Relaxed structures from a DFT study of these cases:
- HfCl4 adsorbed on a full inhibitor layer of aniline (bound by aniline → aniline*; 1.3 per nm²) on bare Ir(111)
- the reaction HfCl4 → HfCl3* + Cl* at a full inhibitor layer of aniline (bound by aniline → aniline*; 1.3 per nm²) on bare Ir(111)
- HfCl4 adsorbed on a full inhibitor layer of aniline (bound by aniline → aniline*; 1.3 per nm²), less one molecule per cell, on bare Ir(111)
- the reaction HfCl4 → HfCl3* + Cl* at a full inhibitor layer of aniline (bound by aniline → aniline*; 1.3 per nm²), less one molecule per cell, on bare Ir(111)

They can include metastable forms and reference structures, such as a clean host or a free molecule. Learned potentials proposed many of the starting structures, and made any amorphous part.

A slab (C12Cl4H14HfIr100N2), relaxed in r2SCAN+rVV10 with the first 50 atoms held:
133
Lattice="13.5546 0 0 -6.7773 11.7386 0 0 0 22.5" pbc="T T F"
Ir 0 1.565 6
Ir 2.711 1.565 6
Ir 5.422 1.565 6
Ir 8.133 1.565 6
Ir 10.844 1.565 6
Ir -1.355 3.913 6
Ir 1.356 3.913 6
Ir 4.066 3.913 6
Ir 6.777 3.913 6
Ir 9.488 3.913 6
Ir -2.711 6.261 6
Ir 0 6.261 6
Ir 2.711 6.261 6
Ir 5.422 6.261 6
Ir 8.133 6.261 6
Ir -4.066 8.608 6
Ir -1.355 8.608 6
Ir 1.356 8.608 6
Ir 4.066 8.608 6
Ir 6.777 8.608 6
Ir -5.422 10.956 6
Ir -2.711 10.956 6
Ir 0 10.956 6
Ir 2.711 10.956 6
Ir 5.422 10.956 6
Ir 1.355 0.783 8.213
Ir 4.066 0.783 8.213
Ir 6.777 0.783 8.213
Ir 9.488 0.783 8.213
Ir 12.199 0.783 8.213
Ir 0 3.13 8.213
Ir 2.711 3.13 8.213
Ir 5.422 3.13 8.213
Ir 8.133 3.13 8.213
Ir 10.844 3.13 8.213
Ir -1.356 5.478 8.213
Ir 1.355 5.478 8.213
Ir 4.066 5.478 8.213
Ir 6.777 5.478 8.213
Ir 9.488 5.478 8.213
Ir -2.711 7.826 8.213
Ir 0 7.826 8.213
Ir 2.711 7.826 8.213
Ir 5.422 7.826 8.213
Ir 8.133 7.826 8.213
Ir -4.066 10.174 8.213
Ir -1.355 10.174 8.213
Ir 1.355 10.174 8.213
Ir 4.066 10.174 8.213
Ir 6.777 10.174 8.213
Ir -0.002 0.021 10.389
Ir 2.711 0.011 10.381
Ir 5.432 0.003 10.424
Ir 8.117 0.001 10.432
Ir 4.064 2.349 10.407
Ir 6.77 2.332 10.436
Ir 9.485 2.342 10.437
Ir -1.341 2.363 10.445
Ir 1.358 2.363 10.398
Ir -2.688 4.699 10.443
Ir 2.718 4.688 10.398
Ir 5.415 4.682 10.405
Ir 8.12 4.685 10.365
Ir -4.049 7.027 10.391
Ir -1.341 7.035 10.397
Ir 1.353 7.047 10.396
Ir 4.066 7.042 10.368
Ir 6.78 7.037 10.374
Ir -2.7 9.383 10.381
Ir 0.004 9.384 10.408
Ir 2.697 9.39 10.406
Ir 5.42 9.396 10.374
Ir 8.128 9.387 10.351
Ir 4.053 11.731 10.365
Ir 0.008 4.7 10.454
Ir 6.812 3.953 12.544
Ir 2.765 6.297 12.525
Ir -4.126 8.617 12.524
Ir -5.445 10.899 12.524
Ir -2.754 10.933 12.513
Ir 2.758 10.971 12.545
Ir -0.011 1.528 12.631
Ir 2.684 1.501 12.619
Ir 10.853 1.534 12.61
Ir -1.342 3.921 12.647
Ir 1.403 3.942 12.609
Ir 9.464 3.941 12.612
Ir -2.748 6.275 12.634
Ir 0.049 6.291 12.614
Ir 5.449 6.294 12.554
Ir 8.122 6.26 12.553
Ir -1.424 8.618 12.62
Ir 4.104 8.618 12.551
Ir 6.775 8.61 12.553
Ir 5.414 10.948 12.553
Ir 5.37 1.552 12.686
Ir 8.104 1.552 12.69
Ir 4.128 3.983 12.708
Ir 1.441 8.632 12.709
Ir -0.038 10.921 12.687
C 1.999 2.071 14.615
C 2.015 3.544 14.64
C 0.01 7.022 14.643
C -1.274 7.744 14.618
C 3.182 1.268 14.704
N 0.672 1.497 14.717
C 4.547 1.858 14.708
C 3.371 4.117 14.743
N -2.433 6.88 14.72
C 1.183 7.912 14.746
C -1.38 9.171 14.705
C -0.187 10.059 14.709
C 4.56 3.329 14.764
C 1.094 9.335 14.766
H 0.674 0.529 15.028
Hf 10.043 2.678 14.952
H -3.272 7.364 15.032
H 3.08 0.243 15.052
H 5.469 3.789 15.141
H 3.436 5.132 15.121
H 2.095 7.462 15.124
H -2.319 9.594 15.051
H 1.947 9.893 15.141
Cl 7.916 1.454 15.167
Cl -1.301 3.946 15.151
H 0.039 2.046 15.304
H 1.281 3.99 15.312
H -2.273 6.058 15.305
H 0.029 6.165 15.317
H 5.25 1.372 15.383
H -0.256 10.909 15.387
Cl 11.153 0.994 16.27
Cl 9.152 4.477 16.283

A slab (C12Cl4H14HfIr100N2), relaxed in r2SCAN+rVV10 with the first 50 atoms held:
133
Lattice="13.5546 0 0 -6.7773 11.7386 0 0 0 22.5" pbc="T T F"
Ir 0 1.565 6
Ir 2.711 1.565 6
Ir 5.422 1.565 6
Ir 8.133 1.565 6
Ir 10.844 1.565 6
Ir -1.355 3.913 6
Ir 1.356 3.913 6
Ir 4.066 3.913 6
Ir 6.777 3.913 6
Ir 9.488 3.913 6
Ir -2.711 6.261 6
Ir 0 6.261 6
Ir 2.711 6.261 6
Ir 5.422 6.261 6
Ir 8.133 6.261 6
Ir -4.066 8.608 6
Ir -1.355 8.608 6
Ir 1.356 8.608 6
Ir 4.066 8.608 6
Ir 6.777 8.608 6
Ir -5.422 10.956 6
Ir -2.711 10.956 6
Ir 0 10.956 6
Ir 2.711 10.956 6
Ir 5.422 10.956 6
Ir 1.355 0.783 8.213
Ir 4.066 0.783 8.213
Ir 6.777 0.783 8.213
Ir 9.488 0.783 8.213
Ir 12.199 0.783 8.213
Ir 0 3.13 8.213
Ir 2.711 3.13 8.213
Ir 5.422 3.13 8.213
Ir 8.133 3.13 8.213
Ir 10.844 3.13 8.213
Ir -1.356 5.478 8.213
Ir 1.355 5.478 8.213
Ir 4.066 5.478 8.213
Ir 6.777 5.478 8.213
Ir 9.488 5.478 8.213
Ir -2.711 7.826 8.213
Ir 0 7.826 8.213
Ir 2.711 7.826 8.213
Ir 5.422 7.826 8.213
Ir 8.133 7.826 8.213
Ir -4.066 10.174 8.213
Ir -1.355 10.174 8.213
Ir 1.355 10.174 8.213
Ir 4.066 10.174 8.213
Ir 6.777 10.174 8.213
Ir 8.134 9.385 10.348
Ir 2.711 0.01 10.387
Ir 5.429 0.003 10.42
Ir 13.542 0.008 10.412
Ir -1.337 2.349 10.423
Ir 6.758 2.337 10.41
Ir 9.486 2.343 10.4
Ir 1.361 2.36 10.392
Ir 4.063 2.351 10.416
Ir -2.701 4.715 10.423
Ir 0.011 4.703 10.425
Ir 2.717 4.689 10.396
Ir 5.414 4.681 10.404
Ir 8.121 4.679 10.372
Ir -4.059 7.036 10.393
Ir -1.341 7.039 10.399
Ir 1.355 7.047 10.399
Ir 4.069 7.048 10.367
Ir 6.78 7.036 10.391
Ir -2.701 9.382 10.394
Ir 0.004 9.384 10.414
Ir 2.702 9.388 10.411
Ir 5.411 9.404 10.384
Ir 1.34 11.731 10.402
Ir 4.064 11.735 10.412
Ir 6.808 3.917 12.55
Ir 2.762 6.286 12.524
Ir -4.109 8.618 12.534
Ir 4.09 8.601 12.543
Ir -5.426 10.901 12.521
Ir -2.748 10.938 12.521
Ir 2.71 10.99 12.547
Ir 2.686 1.505 12.626
Ir -0.024 1.572 12.623
Ir 8.118 1.561 12.577
Ir 10.814 1.592 12.565
Ir -1.361 3.913 12.567
Ir 1.372 3.941 12.615
Ir 9.474 3.903 12.567
Ir -2.735 6.246 12.646
Ir 8.141 6.242 12.597
Ir 0.034 6.264 12.619
Ir 5.435 6.277 12.6
Ir -1.414 8.617 12.63
Ir 6.784 8.631 12.588
Ir 5.414 10.95 12.637
Ir 5.392 1.558 12.723
Ir 4.121 3.974 12.711
Ir 1.436 8.624 12.711
Ir -0.014 10.939 12.724
C 1.98 2.075 14.617
C 1.985 3.548 14.642
C 0.019 6.989 14.647
C -1.256 7.723 14.628
C 3.166 1.274 14.717
N 0.648 1.513 14.707
C 4.529 1.876 14.73
C 3.336 4.131 14.745
N -2.419 6.862 14.738
C 1.201 7.867 14.746
C -1.356 9.151 14.72
C -0.152 10.031 14.728
C 4.528 3.349 14.779
C 1.123 9.291 14.776
Hf 6.965 7.26 14.91
H 0.596 0.542 15.02
Cl 5.263 10.962 15.004
H 3.063 0.25 15.067
H 3.405 5.148 15.119
H -3.243 7.352 15.093
H 2.117 7.415 15.115
H -2.292 9.572 15.075
H 5.427 3.823 15.16
H 1.988 9.831 15.15
H 0.025 2.072 15.287
H 1.249 3.988 15.32
H -2.242 6.045 15.318
H 0.034 6.132 15.326
H 5.23 1.399 15.414
H -0.213 10.875 15.416
Cl 7.937 5.326 15.926
Cl -5.072 8.812 15.955
Cl 4.905 7.312 16.087

A slab (C12Cl4H14HfIr100N2), relaxed in r2SCAN+rVV10 with the first 50 atoms held:
133
Lattice="13.5546 0 0 -6.7773 11.7386 0 0 0 22.5" pbc="T T F"
Ir 0 1.565 6
Ir 2.711 1.565 6
Ir 5.422 1.565 6
Ir 8.133 1.565 6
Ir 10.844 1.565 6
Ir -1.355 3.913 6
Ir 1.356 3.913 6
Ir 4.066 3.913 6
Ir 6.777 3.913 6
Ir 9.488 3.913 6
Ir -2.711 6.261 6
Ir 0 6.261 6
Ir 2.711 6.261 6
Ir 5.422 6.261 6
Ir 8.133 6.261 6
Ir -4.066 8.608 6
Ir -1.355 8.608 6
Ir 1.356 8.608 6
Ir 4.066 8.608 6
Ir 6.777 8.608 6
Ir -5.422 10.956 6
Ir -2.711 10.956 6
Ir 0 10.956 6
Ir 2.711 10.956 6
Ir 5.422 10.956 6
Ir 1.355 0.783 8.213
Ir 4.066 0.783 8.213
Ir 6.777 0.783 8.213
Ir 9.488 0.783 8.213
Ir 12.199 0.783 8.213
Ir 0 3.13 8.213
Ir 2.711 3.13 8.213
Ir 5.422 3.13 8.213
Ir 8.133 3.13 8.213
Ir 10.844 3.13 8.213
Ir -1.356 5.478 8.213
Ir 1.355 5.478 8.213
Ir 4.066 5.478 8.213
Ir 6.777 5.478 8.213
Ir 9.488 5.478 8.213
Ir -2.711 7.826 8.213
Ir 0 7.826 8.213
Ir 2.711 7.826 8.213
Ir 5.422 7.826 8.213
Ir 8.133 7.826 8.213
Ir -4.066 10.174 8.213
Ir -1.355 10.174 8.213
Ir 1.355 10.174 8.213
Ir 4.066 10.174 8.213
Ir 6.777 10.174 8.213
Ir -5.417 9.383 10.344
Ir 0 0.019 10.39
Ir 2.714 0.011 10.388
Ir 5.431 0.002 10.425
Ir 10.836 0.001 10.391
Ir 6.759 2.338 10.412
Ir 9.485 2.345 10.398
Ir -1.34 2.36 10.446
Ir 1.36 2.363 10.395
Ir 4.064 2.35 10.42
Ir -2.693 4.706 10.444
Ir 2.718 4.688 10.398
Ir 5.414 4.68 10.401
Ir 8.122 4.68 10.376
Ir -4.056 7.034 10.396
Ir -1.341 7.036 10.4
Ir 1.354 7.045 10.401
Ir 4.069 7.046 10.368
Ir 6.779 7.037 10.397
Ir -2.702 9.383 10.393
Ir 0.005 9.383 10.416
Ir 2.699 9.383 10.411
Ir 5.411 9.39 10.359
Ir 1.338 11.728 10.405
Ir 0.001 4.696 10.461
Ir 2.768 6.292 12.525
Ir -4.114 8.624 12.53
Ir -5.445 10.908 12.523
Ir -2.744 10.938 12.522
Ir -0.013 1.528 12.622
Ir 2.689 1.502 12.626
Ir 8.117 1.557 12.576
Ir 10.81 1.552 12.565
Ir 1.397 3.942 12.603
Ir 6.806 3.92 12.552
Ir 9.455 3.897 12.56
Ir 8.142 6.245 12.6
Ir -2.747 6.274 12.635
Ir 0.05 6.282 12.61
Ir 5.436 6.283 12.607
Ir -1.416 8.622 12.626
Ir 4.1 8.622 12.55
Ir 6.773 8.654 12.597
Ir 5.413 10.943 12.557
Ir 2.734 10.987 12.555
Ir 5.395 1.556 12.73
Ir -1.371 3.905 12.652
Ir 4.126 3.981 12.715
Ir 1.443 8.629 12.715
Ir -0.015 10.94 12.726
C 1.974 2.09 14.623
C 1.987 3.56 14.644
C 0.026 6.983 14.648
C -1.253 7.706 14.63
C 3.153 1.279 14.717
N 0.64 1.533 14.71
C 4.52 1.873 14.731
N -2.405 6.836 14.719
C -1.363 9.134 14.717
C -0.165 10.021 14.73
C 4.526 3.346 14.78
C 3.339 4.134 14.756
C 1.2 7.865 14.757
C 1.114 9.288 14.778
Hf 6.851 7.224 14.903
H 3.045 0.256 15.071
H 0.62 0.582 15.07
Cl -1.524 3.81 15.059
H 3.411 5.151 15.131
H -3.228 7.298 15.111
H 2.119 7.419 15.126
H -2.302 9.549 15.075
H -0.008 2.144 15.223
H 5.428 3.81 15.164
H -2.198 5.966 15.225
H 1.973 9.833 15.156
H 1.228 4.009 15.288
H 0.036 6.102 15.293
H 5.218 1.395 15.418
H -0.231 10.864 15.419
Cl 8.481 8.676 15.945
Cl 7.527 5.224 16.003
Cl 4.829 7.74 16.045

A slab (C12H14Ir100N2), relaxed in r2SCAN+rVV10 with the first 50 atoms held:
128
Lattice="13.5546 0 0 -6.7773 11.7386 0 0 0 22.5" pbc="T T F"
Ir 0 1.565 6
Ir 2.711 1.565 6
Ir 5.422 1.565 6
Ir 8.133 1.565 6
Ir 10.844 1.565 6
Ir -1.355 3.913 6
Ir 1.356 3.913 6
Ir 4.066 3.913 6
Ir 6.777 3.913 6
Ir 9.488 3.913 6
Ir -2.711 6.261 6
Ir 0 6.261 6
Ir 2.711 6.261 6
Ir 5.422 6.261 6
Ir 8.133 6.261 6
Ir -4.066 8.608 6
Ir -1.355 8.608 6
Ir 1.356 8.608 6
Ir 4.066 8.608 6
Ir 6.777 8.608 6
Ir -5.422 10.956 6
Ir -2.711 10.956 6
Ir 0 10.956 6
Ir 2.711 10.956 6
Ir 5.422 10.956 6
Ir 1.355 0.783 8.213
Ir 4.066 0.783 8.213
Ir 6.777 0.783 8.213
Ir 9.488 0.783 8.213
Ir 12.199 0.783 8.213
Ir 0 3.13 8.213
Ir 2.711 3.13 8.213
Ir 5.422 3.13 8.213
Ir 8.133 3.13 8.213
Ir 10.844 3.13 8.213
Ir -1.356 5.478 8.213
Ir 1.355 5.478 8.213
Ir 4.066 5.478 8.213
Ir 6.777 5.478 8.213
Ir 9.488 5.478 8.213
Ir -2.711 7.826 8.213
Ir 0 7.826 8.213
Ir 2.711 7.826 8.213
Ir 5.422 7.826 8.213
Ir 8.133 7.826 8.213
Ir -4.066 10.174 8.213
Ir -1.355 10.174 8.213
Ir 1.355 10.174 8.213
Ir 4.066 10.174 8.213
Ir 6.777 10.174 8.213
Ir 0 0.016 10.393
Ir 2.712 0.011 10.39
Ir 5.428 0.001 10.426
Ir 10.835 0 10.393
Ir -1.336 2.348 10.428
Ir 6.762 2.334 10.41
Ir 9.484 2.343 10.396
Ir 1.362 2.362 10.394
Ir 4.064 2.35 10.415
Ir -2.7 4.711 10.424
Ir 0.011 4.701 10.43
Ir 2.715 4.691 10.399
Ir 5.41 4.68 10.409
Ir 8.129 4.686 10.394
Ir -4.052 7.031 10.395
Ir -1.34 7.039 10.395
Ir 1.353 7.046 10.399
Ir 4.066 7.041 10.374
Ir 6.78 7.038 10.374
Ir -2.698 9.383 10.39
Ir 0.004 9.385 10.416
Ir 2.694 9.387 10.41
Ir 5.42 9.394 10.375
Ir 8.129 9.387 10.354
Ir 1.337 11.73 10.408
Ir 2.761 6.295 12.526
Ir -4.125 8.616 12.531
Ir -5.445 10.901 12.533
Ir -2.749 10.935 12.521
Ir 2.685 1.503 12.633
Ir -0.029 1.551 12.629
Ir 8.121 1.56 12.578
Ir 10.824 1.57 12.575
Ir -1.364 3.908 12.573
Ir 1.372 3.941 12.616
Ir 6.813 3.927 12.555
Ir 9.479 3.895 12.576
Ir -2.738 6.243 12.631
Ir 0.033 6.263 12.62
Ir 5.451 6.292 12.555
Ir 8.119 6.258 12.561
Ir -1.422 8.618 12.633
Ir 4.104 8.618 12.552
Ir 6.775 8.61 12.559
Ir 5.412 10.946 12.563
Ir 2.739 10.988 12.555
Ir 5.399 1.562 12.72
Ir 4.123 3.981 12.714
Ir 1.44 8.627 12.715
Ir -0.017 10.942 12.719
C 2 2.078 14.612
C 1.989 3.552 14.64
C 0.004 6.993 14.642
C -1.267 7.739 14.614
C 3.193 1.284 14.714
N 0.67 1.503 14.724
C 4.554 1.891 14.721
C 3.34 4.14 14.741
N -2.429 6.872 14.725
C 1.187 7.872 14.744
C -1.362 9.168 14.713
C -0.157 10.047 14.722
C 4.538 3.365 14.768
C 1.113 9.297 14.769
H 0.676 0.525 15.005
H -3.273 7.364 15.008
H 3.099 0.259 15.064
H 5.438 3.845 15.139
H 3.395 5.16 15.107
H 2.098 7.412 15.111
H -2.297 9.599 15.062
H 1.978 9.838 15.139
H 0.06 2.046 15.33
H 1.253 3.984 15.325
H -2.262 6.072 15.329
H 0.011 6.141 15.329
H 5.255 1.421 15.413
H -0.214 10.887 15.415

A slab (C6Cl4H7HfIr100N), relaxed in r2SCAN+rVV10 with the first 50 atoms held:
119
Lattice="13.5546 0 0 -6.7773 11.7386 0 0 0 22.5" pbc="T T F"
Ir 0 1.565 6
Ir 2.711 1.565 6
Ir 5.422 1.565 6
Ir 8.133 1.565 6
Ir 10.844 1.565 6
Ir -1.355 3.913 6
Ir 1.356 3.913 6
Ir 4.066 3.913 6
Ir 6.777 3.913 6
Ir 9.488 3.913 6
Ir -2.711 6.261 6
Ir 0 6.261 6
Ir 2.711 6.261 6
Ir 5.422 6.261 6
Ir 8.133 6.261 6
Ir -4.066 8.608 6
Ir -1.355 8.608 6
Ir 1.356 8.608 6
Ir 4.066 8.608 6
Ir 6.777 8.608 6
Ir -5.422 10.956 6
Ir -2.711 10.956 6
Ir 0 10.956 6
Ir 2.711 10.956 6
Ir 5.422 10.956 6
Ir 1.355 0.783 8.213
Ir 4.066 0.783 8.213
Ir 6.777 0.783 8.213
Ir 9.488 0.783 8.213
Ir 12.199 0.783 8.213
Ir 0 3.13 8.213
Ir 2.711 3.13 8.213
Ir 5.422 3.13 8.213
Ir 8.133 3.13 8.213
Ir 10.844 3.13 8.213
Ir -1.356 5.478 8.213
Ir 1.355 5.478 8.213
Ir 4.066 5.478 8.213
Ir 6.777 5.478 8.213
Ir 9.488 5.478 8.213
Ir -2.711 7.826 8.213
Ir 0 7.826 8.213
Ir 2.711 7.826 8.213
Ir 5.422 7.826 8.213
Ir 8.133 7.826 8.213
Ir -4.066 10.174 8.213
Ir -1.355 10.174 8.213
Ir 1.355 10.174 8.213
Ir 4.066 10.174 8.213
Ir 6.777 10.174 8.213
Ir 2.711 0.01 10.388
Ir 5.423 0.015 10.407
Ir 8.131 0.02 10.414
Ir 10.845 0.001 10.435
Ir 13.548 0.005 10.428
Ir -1.323 2.336 10.408
Ir 6.764 2.337 10.435
Ir 9.48 2.335 10.414
Ir 1.362 2.357 10.403
Ir 4.062 2.353 10.412
Ir -2.699 4.686 10.381
Ir 0.016 4.685 10.408
Ir 2.718 4.688 10.4
Ir 5.41 4.682 10.404
Ir 8.13 4.681 10.388
Ir -4.061 7.036 10.376
Ir -1.349 7.037 10.383
Ir 1.358 7.043 10.39
Ir 4.067 7.043 10.383
Ir 6.778 7.039 10.375
Ir -2.708 9.393 10.381
Ir 0.002 9.399 10.389
Ir 2.716 9.385 10.365
Ir 5.419 9.404 10.403
Ir 8.132 9.387 10.371
Ir 6.813 3.961 12.546
Ir 2.705 6.316 12.548
Ir 6.796 8.583 12.549
Ir -5.409 10.886 12.532
Ir -2.709 10.897 12.543
Ir 2.69 1.497 12.621
Ir -0.013 1.566 12.634
Ir 10.843 1.609 12.596
Ir -1.366 3.928 12.563
Ir 9.51 3.94 12.56
Ir 1.366 3.957 12.626
Ir -2.704 6.262 12.558
Ir -0.001 6.269 12.558
Ir 5.443 6.29 12.557
Ir 8.142 6.265 12.558
Ir -4.061 8.587 12.555
Ir -1.355 8.593 12.56
Ir 1.346 8.62 12.566
Ir 4.051 8.6 12.55
Ir -0.01 10.939 12.567
Ir 2.681 10.919 12.605
Ir 5.367 1.54 12.699
Ir 8.119 1.574 12.659
Ir 4.114 3.985 12.695
Ir 5.427 10.926 12.663
C 1.979 2.102 14.626
C 2 3.572 14.648
C 3.155 1.289 14.718
N 0.648 1.547 14.715
C 4.521 1.878 14.718
C 3.356 4.144 14.742
C 4.539 3.347 14.767
Hf 10.139 0.325 14.981
H 3.054 0.266 15.07
H 0.62 0.585 15.05
Cl 8.049 1.718 15.103
H 5.449 3.808 15.137
H 3.423 5.162 15.112
Cl 5.513 10.709 15.107
H 0.002 2.1 15.284
H 1.262 4.03 15.309
H 5.235 1.381 15.374
Cl 11.292 2.028 16.232
Cl 2.339 10.462 16.372

A slab (C6Cl4H7HfIr100N), relaxed in r2SCAN+rVV10 with the first 50 atoms held:
119
Lattice="13.5546 0 0 -6.7773 11.7386 0 0 0 22.5" pbc="T T F"
Ir 0 1.565 6
Ir 2.711 1.565 6
Ir 5.422 1.565 6
Ir 8.133 1.565 6
Ir 10.844 1.565 6
Ir -1.355 3.913 6
Ir 1.356 3.913 6
Ir 4.066 3.913 6
Ir 6.777 3.913 6
Ir 9.488 3.913 6
Ir -2.711 6.261 6
Ir 0 6.261 6
Ir 2.711 6.261 6
Ir 5.422 6.261 6
Ir 8.133 6.261 6
Ir -4.066 8.608 6
Ir -1.355 8.608 6
Ir 1.356 8.608 6
Ir 4.066 8.608 6
Ir 6.777 8.608 6
Ir -5.422 10.956 6
Ir -2.711 10.956 6
Ir 0 10.956 6
Ir 2.711 10.956 6
Ir 5.422 10.956 6
Ir 1.355 0.783 8.213
Ir 4.066 0.783 8.213
Ir 6.777 0.783 8.213
Ir 9.488 0.783 8.213
Ir 12.199 0.783 8.213
Ir 0 3.13 8.213
Ir 2.711 3.13 8.213
Ir 5.422 3.13 8.213
Ir 8.133 3.13 8.213
Ir 10.844 3.13 8.213
Ir -1.356 5.478 8.213
Ir 1.355 5.478 8.213
Ir 4.066 5.478 8.213
Ir 6.777 5.478 8.213
Ir 9.488 5.478 8.213
Ir -2.711 7.826 8.213
Ir 0 7.826 8.213
Ir 2.711 7.826 8.213
Ir 5.422 7.826 8.213
Ir 8.133 7.826 8.213
Ir -4.066 10.174 8.213
Ir -1.355 10.174 8.213
Ir 1.355 10.174 8.213
Ir 4.066 10.174 8.213
Ir 6.777 10.174 8.213
Ir 2.709 0.012 10.387
Ir 5.42 0.016 10.399
Ir 8.138 0.014 10.442
Ir 13.55 0.005 10.424
Ir -1.319 2.335 10.404
Ir 6.768 2.338 10.433
Ir 9.482 2.338 10.402
Ir 1.362 2.355 10.403
Ir 4.062 2.352 10.408
Ir -2.699 4.685 10.38
Ir 0.013 4.681 10.409
Ir 2.718 4.682 10.395
Ir 5.411 4.683 10.398
Ir 8.133 4.681 10.39
Ir -4.061 7.036 10.377
Ir -1.35 7.036 10.381
Ir 1.357 7.038 10.379
Ir 4.067 7.041 10.378
Ir 6.78 7.04 10.372
Ir -2.71 9.393 10.38
Ir 0 9.398 10.383
Ir 2.715 9.395 10.386
Ir 5.419 9.408 10.407
Ir 8.132 9.388 10.37
Ir 4.06 11.733 10.448
Ir 6.812 3.959 12.544
Ir 2.705 6.311 12.542
Ir 1.323 8.583 12.544
Ir 4.073 8.582 12.546
Ir -5.412 10.889 12.533
Ir -2.713 10.897 12.541
Ir 2.696 1.499 12.621
Ir -0.003 1.57 12.634
Ir 10.851 1.626 12.612
Ir -1.361 3.927 12.563
Ir 9.506 3.946 12.557
Ir 1.369 3.957 12.625
Ir -2.706 6.261 12.557
Ir -0.003 6.264 12.556
Ir 5.442 6.288 12.553
Ir 8.141 6.267 12.557
Ir -4.064 8.587 12.555
Ir -1.362 8.591 12.559
Ir 6.793 8.587 12.553
Ir -0.041 10.94 12.555
Ir 5.374 1.543 12.7
Ir 8.108 1.582 12.656
Ir 4.118 3.985 12.69
Ir 2.657 10.896 12.661
Ir 5.436 10.917 12.657
C 2.007 2.114 14.624
C 2.021 3.583 14.645
C 3.183 1.301 14.715
N 0.678 1.56 14.72
C 4.548 1.891 14.714
C 3.375 4.156 14.738
C 4.56 3.362 14.76
Hf 10.382 0.786 14.937
H 3.081 0.278 15.068
H 0.653 0.597 15.055
H 5.471 3.828 15.122
H 3.442 5.176 15.102
Cl 2.3 10.432 15.098
Cl 8.156 1.869 15.168
Cl 5.515 10.878 15.166
H 0.048 2.118 15.301
H 1.282 4.037 15.309
H 5.26 1.401 15.378
Cl 11.446 2.243 16.494

A slab (C6Cl4H7HfIr100N), relaxed in r2SCAN+rVV10 with the first 50 atoms held:
119
Lattice="13.5546 0 0 -6.7773 11.7386 0 0 0 22.5" pbc="T T F"
Ir 0 1.565 6
Ir 2.711 1.565 6
Ir 5.422 1.565 6
Ir 8.133 1.565 6
Ir 10.844 1.565 6
Ir -1.355 3.913 6
Ir 1.356 3.913 6
Ir 4.066 3.913 6
Ir 6.777 3.913 6
Ir 9.488 3.913 6
Ir -2.711 6.261 6
Ir 0 6.261 6
Ir 2.711 6.261 6
Ir 5.422 6.261 6
Ir 8.133 6.261 6
Ir -4.066 8.608 6
Ir -1.355 8.608 6
Ir 1.356 8.608 6
Ir 4.066 8.608 6
Ir 6.777 8.608 6
Ir -5.422 10.956 6
Ir -2.711 10.956 6
Ir 0 10.956 6
Ir 2.711 10.956 6
Ir 5.422 10.956 6
Ir 1.355 0.783 8.213
Ir 4.066 0.783 8.213
Ir 6.777 0.783 8.213
Ir 9.488 0.783 8.213
Ir 12.199 0.783 8.213
Ir 0 3.13 8.213
Ir 2.711 3.13 8.213
Ir 5.422 3.13 8.213
Ir 8.133 3.13 8.213
Ir 10.844 3.13 8.213
Ir -1.356 5.478 8.213
Ir 1.355 5.478 8.213
Ir 4.066 5.478 8.213
Ir 6.777 5.478 8.213
Ir 9.488 5.478 8.213
Ir -2.711 7.826 8.213
Ir 0 7.826 8.213
Ir 2.711 7.826 8.213
Ir 5.422 7.826 8.213
Ir 8.133 7.826 8.213
Ir -4.066 10.174 8.213
Ir -1.355 10.174 8.213
Ir 1.355 10.174 8.213
Ir 4.066 10.174 8.213
Ir 6.777 10.174 8.213
Ir 0.006 0.008 10.402
Ir 5.418 0.012 10.4
Ir 8.127 0.003 10.387
Ir -1.333 2.338 10.432
Ir 6.762 2.34 10.398
Ir 9.49 2.346 10.394
Ir 1.363 2.358 10.403
Ir 4.062 2.353 10.414
Ir 0.014 4.688 10.409
Ir 2.718 4.689 10.398
Ir 5.414 4.685 10.403
Ir 8.132 4.697 10.404
Ir 10.85 4.679 10.366
Ir -4.059 7.034 10.406
Ir -1.35 7.044 10.381
Ir 1.355 7.041 10.392
Ir 4.066 7.038 10.377
Ir 6.792 7.06 10.431
Ir -2.697 9.391 10.376
Ir -0.004 9.394 10.389
Ir 2.707 9.395 10.386
Ir 5.424 9.391 10.382
Ir 8.13 9.387 10.359
Ir -4.084 11.733 10.422
Ir 4.088 11.726 10.427
Ir 6.812 3.908 12.547
Ir 2.709 6.317 12.547
Ir -5.387 10.915 12.549
Ir -2.689 10.91 12.545
Ir 2.702 1.51 12.63
Ir -0.02 1.574 12.636
Ir 8.121 1.557 12.568
Ir 10.813 1.571 12.571
Ir -1.366 3.931 12.561
Ir 9.506 3.898 12.563
Ir 1.368 3.955 12.623
Ir -2.666 6.228 12.598
Ir 8.128 6.239 12.645
Ir 0.005 6.267 12.561
Ir 5.418 6.281 12.553
Ir -4.04 8.616 12.582
Ir -1.346 8.6 12.586
Ir 1.344 8.623 12.565
Ir 4.036 8.604 12.553
Ir 6.772 8.572 12.57
Ir 0.003 10.964 12.57
Ir 2.694 10.954 12.565
Ir 5.366 10.968 12.591
Ir 5.401 1.554 12.73
Ir 4.116 3.983 12.704
C 1.99 2.118 14.63
C 2.001 3.587 14.649
Cl 6.727 10.114 14.553
C 3.167 1.305 14.725
N 0.653 1.564 14.729
C 4.531 1.901 14.731
C 3.353 4.163 14.746
C 4.539 3.373 14.774
Hf -3.411 7.345 14.913
H 3.069 0.281 15.079
H 0.642 0.609 15.086
H 5.447 3.841 15.142
H 3.414 5.184 15.108
H 0.042 2.152 15.291
H 1.258 4.047 15.305
Cl 8.056 6.235 15.309
H 5.237 1.411 15.401
Cl -3.471 9.396 16.101
Cl -1.787 6.175 16.157
